DFT results

When Sr2PoS (space group P4/mmm, #123) is calculated with optB88-vdW, the enthalpy of mixing ΔH_mix from the Fm-3m end members SrPo and SrS is 150.4 meV per atom.